{"compound": "Br/Si(100)-(2×1) (two Br per dimer, one on each atom)", "system": "one impact of a neutral 50 eV Ar atom, θ = 75°, impact parameters 1.18 Å to Br at 2.1 Å above the top and 0.66 Å to Br at 2.1 Å above the top, T = 0 K, depth z positive into the slab from the highest host atom, z < 0 above it", "method": "r2SCAN molecular dynamics", "remark": "one trajectory, not a mean", "projectile depth after 0.8 fs [Å]": -5.91, "projectile depth after 5 fs [Å]": -5.74, "projectile depth after 9.2 fs [Å]": -5.57, "projectile depth after 13.4 fs [Å]": -5.40, "projectile depth after 17.6 fs [Å]": -5.23, "projectile depth after 21.7 fs [Å]": -5.06}
{"compound": "HfO₂, tetragonal, S.G. P42/nmc, cation sites 6.25% Al and 3.12% W", "system": "zero stress, one Hf₂₉Al₂WO₆₄ special quasirandom structure (SQS)", "method": "DFT (PBEsol)", "remark": "the same calculation in r2SCAN+rVV10 missed its lab check; the tetragonal cell is distorted, and is tetragonal only on average", "ΔE relative to the polar Pca2_1 phase [meV per formula unit]": 18.4}
{"compound": "wurtzite-phase ZnO (0001) layer between two grounded Ta-terminated TaC (111) contacts", "system": "8 cation planes thick, rock-salt TaC strained to fit the film, single domain, at the interface that the polarization points toward", "method": "r2SCAN+rVV10", "remark": "not checked against measurements; an interface reacted; the film reconstructed here", "interface distance d from the film's terminal cations to the electrode's first atomic layer [Å]": 3.18, "out-of-plane buckling of the electrode's atomic layer adjacent to the film [Å]": 0.00, "QTAIM charge per unit area on the closer half of the electrode [e/nm²]": 11.65, "average Bader charge of the film's outermost O atoms [e]": -1.34, "max. height of film O above the film's terminating cation layer [Å]": 2.00}
{"compound": "clean monoclinic HfO₂(001) surface", "system": "surface O atom (bonded to 2 Hf, and to Zn of the adsorbate; level with the adsorbate-free surface's top heavy atom; one of 2 alike) beside intact adsorbed ZnEt2, adsorbate coverage of 0.95 per nm²", "method": "HSE06 ΔSCF on r2SCAN+rVV10 geometries", "remark": "its lab check passed, but had no case like this; the surface is metastable, as it has a lower form", "BE(O 1s) relative to E_vac of the surface prior to adsorption (single-line experimental calibration) [eV]": 535.33, "oxygen 1s core-electron binding energy shift (ΔCEBE) from the same level in the substrate [eV]": -0.71}
{"compound": "HfSiO4", "space_group": "I41/amd", "system": "vanadium (V, which isn't a vacancy) on Hf's site, charge -1, spin 1, about Cs symmetry, nucleus: O with 1 Si at 1.59 Å and 1 Hf at 2.00 Å, 2.7 Å from the atom with the most spin", "method": "HSE06 hybrid DFT", "¹⁷O Fermi contact term [MHz]": -6.78, "¹⁷O dipolar hyperfine coupling T (A∥ = a_iso + 2T) [MHz]": -1.79, "¹⁷O quadrupolar coupling constant C_Q [MHz]": -3.55, "quadrupolar asymmetry parameter η_Q": 0.23, "Voronoi spin population of the atom [electrons]": 0.021, "PAW-sphere s spin population of the atom [electrons]": 0.002}
{"compound": "amorphous Ga-Zn oxide (Ga:Zn = 5:1)", "system": "O atom (bonded to 2 Ga and 1 Zn; 2.58 Å from the defect) at an O vacancy (charge 0; the missing O was bonded to 3 Ga; nearest metals Ga at 1.4 Å, Ga at 1.6 Å, Ga at 2.0 Å, Ga at 2.8 Å and Zn at 3.1 Å)", "method": "r2SCAN meta-GGA", "remark": "such values missed their lab check; a learned potential made the glass", "oxygen-17 quadrupolar coupling C_Q [MHz]": 4.60, "η_Q": 0.34}
{"compound": "a-InGaZnO (In:Ga:Zn = 3:2:1)", "system": "Zn atom (bonded to 4 O; to 5 O without the defect; 2.29 Å from the defect) at an O vacancy (charge +2; the missing O was bonded to 1 In, 1 Ga and 2 Zn; nearest metals In at 2.2 Å, Zn at 2.3 Å, Ga at 2.5 Å, Zn at 2.6 Å and In at 3.6 Å)", "method": "HSE06 on r2SCAN geometries", "remark": "such values missed their lab check; a learned potential made the glass; includes a lasting rearrangement of the glass", "⁶⁷Zn NMR quadrupolar coupling parameter C_Q [MHz]": 18.3}
{"compound": "cubic diamond (carbon)", "system": "Cr_C defect, charge -1, spin 1/2, about D2d symmetry, nucleus: C with 4 C at 1.50 to 1.56 Å, 2.57 Å from the atom with the most spin, mean of 8 alike", "method": "PBEsol on HSE06 geometries", "A_iso(¹³C) [MHz]": 3.71, "anisotropic ¹³C HFC A_aniso (A∥ = A_iso + 2A_aniso) [MHz]": 1.36, "Voronoi spin population of the atom [electrons]": 0.004}
{"compound": "thermal ALD of Ni on Ni(111) from Ni(tmeda)Cl2, then H2O", "system": "doses: 10 Pa for 2 s then 100 Pa for 10 s, with 5 s purges, tmeda: tetramethylethylenediamine", "method": "a mean-field microkinetic model on r2SCAN+rVV10//rev-vdW-DF2 (worse than guessing on published processes)", "remark": "this model missed its lab check; the model has no sink for the precursor's carbon, so any that stays limits growth; the precursor may be bound too weakly, as this method favours another spin; no growth of Ni, with solid NiO favoured; that may be false, as this functional puts deposition too far uphill", "net areal density of Ni atoms added per cycle at 100 °C [atoms/nm²]": 0.00, "net areal density of Ni atoms added per cycle at 200 °C [atoms/nm²]": 0.00, "net areal density of Ni atoms added per cycle at 300 °C [atoms/nm²]": 0.00, "net areal density of Ni atoms added per cycle at 400 °C [atoms/nm²]": 0.00}
{"compound": "O vacancy near the interface of SiO₂ on Si₀.₅Ge₀.₅(001) strained to Si", "system": "a-SiO₂ side, 0.4 Å from interface 1, site with 2 Si nearest neighbors", "method": "r2SCAN meta-GGA", "remark": "one site in one model; shallow levels aren't counted", "stable charge from the valence band maximum to the conduction band minimum of Si₀.₅Ge₀.₅ [e]": 0.00}
{"compound": "a-InGaZnO (In:Ga:Zn = 2:1:3)", "system": "O atom (bonded to 1 In and 3 Zn; 2.74 Å from the defect) at an O vacancy holding two H (charge 0; as two H on metals; the missing O was bonded to 3 In and 1 Zn; nearest metals In at 2.0 Å, In at 2.1 Å, Zn at 2.5 Å, In at 2.6 Å and Zn at 3.2 Å)", "method": "r2SCAN meta-GGA", "remark": "not checked against measurements; a learned potential made the glass; with the core hole its sign may differ", "initial-state O 1s binding energy relative to the average for oxygen in the defect-free film [eV]": 0.21, "change in the atom's initial-state O 1s binding energy on introducing the defect [eV]": 0.06}
{"compound": "one Si atom on free-standing graphene with a trivacancy", "method": "HSE06-D3(BJ) on r2SCAN+rVV10 geometries", "remark": "r2SCAN+rVV10 missed the one such barrier measured; bonds of the sheet break open; the top is no saddle, but the path's highest minimum; only between two bound sites, not for getting free; leaving the opening costs more; partly strain, at r2SCAN+rVV10's lattice constant", "through-sheet diffusion barrier measured from the landing position [eV]": 0.00}
{"compound": "Ge interstitial in a-Zr₄₁Si₁₁N₄₈", "system": "optimized from starting points in the largest free-volume pockets, avg. over sites", "method": "RPBE on r2SCAN geometries", "remark": "the same calculation in r2SCAN missed its lab check; a learned potential made the glass; an estimate, as the glass settled further at some sites; single hops understate the barrier to diffusion", "E_sol(TS) of the lowest-barrier hop, ref. bulk Ge [eV]": 1.48}
{"compound": "monoclinic zirconium oxide", "system": "Pt_Zr defect, spin state with total moment 0 μB for defect charge -2 and 1 μB for defect charge -3", "method": "r2SCAN meta-GGA", "remark": "one charge is never the lowest (negative U); one charge would lose its carrier to a band; this method missed its lab check", "charge-state transition level (-2/-3) referenced to the VBM [eV]": 4.23, "charge-state transition level (-2/-3) under the CBM [eV]": -0.08}
{"compound": "a shorted capacitor of wurtzite Ga0.67Sc0.33N (0001) between Ni-ended NiAl(001) electrodes", "system": "8 cation planes thick, ordered alloy with zigzag chains of the rarer cation, CsCl-type NiAl strained to fit the film, abrupt single-domain model, at the interface that the polarization points away from", "method": "r2SCAN+rVV10", "remark": "not checked against measurements", "interface distance d from the film's terminal cations to the electrode's first atomic layer [Å]": 2.36, "out-of-plane buckling of the electrode's atomic layer adjacent to the film [Å]": 0.16, "QTAIM charge per unit area on the closer half of the electrode [e/nm²]": 2.93, "average Bader charge of the film's outermost N atoms [e]": -1.55, "max. height of film N above the film's terminating cation layer [Å]": 0.77}
{"compound": "intermediate in the aqueous oxidation of the Si-H bond of SiH2(GeH3)-H (a cluster model of SiGe) by H2O2 with NH3", "system": "3 further explicit waters, etchant at 1 mol/L, its parts already together, multistep oxidation; at this point: adduct", "method": "ωB97M-V/SMD//B3LYP-D4", "Wiberg bond index (WBI) for the Si-H bond to the departing group": 0.92, "IAO-derived charge of the silicon center [e]": 0.55, "intrinsic atomic orbital (IAO) charge of the departing hydrogen [e]": -0.18, "WBI of the newly formed Si–O bond": 0.30}
{"compound": "rearrangement of Hf(NH₃)Cl* into Hf(HCl)(NH₂)* on the Hf/N termination of HfN(100)", "method": "harmonic transition-state theory on optB88-vdW//rev-vdW-DF2", "remark": "the same calculation in rev-vdW-DF2 missed its lab check on barriers; the path's real top is probably higher; probably too high; only an estimate, as no saddle converged; a reactant or product has no intact minimum", "log10 of the rate constant of the forward reaction in s⁻¹ at 200 °C": -3.6, "log10 of the rate constant of the forward reaction in s⁻¹ at 300 °C": -0.7, "log10 of the rate constant of the forward reaction in s⁻¹ at 400 °C": 1.3}
{"compound": "Ti2AlN", "space_group": "P63/mmc", "system": "interstitial Ge", "method": "r2SCAN meta-GGA", "remark": "not checked against measurements", "E_sol(Ge) vs. bulk Ge [eV]": 1.74}
{"compound": "the aqueous cleavage of the Si-N bond of Si(NHSiH3)2(OH)-NHSiH3 (a cluster model of silicon nitride) by F⁻ with NH4⁺", "system": "3 further explicit waters, etchant at 1 mol/L, its parts already together, associative path", "method": "r2SCAN-D4/SMD//B3LYP-D4", "remark": "this method missed its lab check; the change with temperature is unreliable; ωB97M-V's Si-N barriers are far below those from measured etch rates", "log10 of the pseudo-first-order Eyring rate constant per bond in s⁻¹ at 80 °C and 1 mol/L preassociated etchant": 4.9}
{"compound": "Ga-Zn-O in the amorphous phase (Ga:Zn at. ratio 1:2)", "system": "O atom (bonded to 1 Ga and 3 Zn at 1.86 to 2.04 Å), undefected host, quenched structure no. 4", "method": "HSE06 on r2SCAN geometries", "remark": "such values missed their lab check; a learned potential made the glass", "oxygen-17 quadrupolar coupling C_Q [MHz]": 2.59}
{"compound": "wurtzite Zn₀.₆₇Mg₀.₃₃O with scandium substituted on 8.33% of cation sites and a compensating cation-vacancy concentration of 4.17% of cation sites", "system": "zero stress, one Zn₂₆Mg₁₆Sc₄O₄₈ special quasirandom structure (SQS)", "method": "r2SCAN+rVV10", "mass density ρ [g/cm3]": 4.483, "effective polar phonon frequency normal to the c axis [1/cm]": 443, "effective polar phonon frequency parallel to c [1/cm]": 295}
{"compound": "IrSi", "space_group": "Pnma", "system": "interstitial I, another low site, I takes a site of Si and pushes that atom out, I next to 6 Ir and 2 Si, host Si displaced off the lattice sites, 0.12 Å from the nearest ideal Si site", "method": "r2SCAN meta-GGA", "closest I-Ir contact [Å]": 2.58, "closest I-Si contact [Å]": 2.92}
{"compound": "interstitial O near the interface of orthorhombic Hf0.5Zr0.5O2(100) on amorphous SiO2", "system": "5.6 Å into the orthorhombic Hf0.5Zr0.5O2 from interface 2, bonded to 2 Hf + 1 O at charge 0, bonded to 2 Hf + 1 Zr at charge -2", "method": "TASK", "remark": "one site in one model; a metastable level in HSE06; the same calculation in HSE06 missed its lab check", "ε(0/-1) above the valence band of orthorhombic-phase Hf₀.₅Zr₀.₅O₂ [eV]": 2.01, "ε(-1/-2) above the valence band of orthorhombic-phase Hf₀.₅Zr₀.₅O₂ [eV]": 1.12}
{"compound": "rhombohedral BaTiO3", "space_group": "R3m", "system": "Pt on Ti's site", "method": "DD-RSH-CAM", "remark": "spin-orbit coupling matters here, and is left out; less sure for a partly filled d or f shell", "charge-state transition level (0/-1) referenced to the VBM [eV]": 3.22, "charge-state transition level (0/-1) under the CBM [eV]": 1.98, "charge-state transition level (-1/-2) referenced to the VBM [eV]": 3.57, "charge-state transition level (-1/-2) under the CBM [eV]": 1.62}